{"compound": "single Co atom adsorbed on the Cu(110) surface at a biaxial tensile strain of 1.5%", "method": "PBEsol", "remark": "not checked against measurements; the adatom is metastable, as it's lower once it enters or rearranges the surface", "hopping diffusion barrier E_hop along the lowest-barrier direction [eV]": 0.344, "hopping diffusion barrier along the second easiest direction [eV]": 1.660, "adatom–surface atom exchange barrier, E_ex [eV]": 0.389}
{"compound": "isolated Co adatom on one Ru layer pseudomorphic with Mo(110)", "method": "r2SCAN+rVV10", "remark": "not checked against measurements; the adatom is partly embedded, or the surface buckles under it; probably depends on the cell's size; the added element's arrangement is assumed", "hopping diffusion barrier E_hop along the lowest-barrier direction [eV]": 0.529, "adatom–surface atom exchange barrier, E_ex [eV]": 0.752}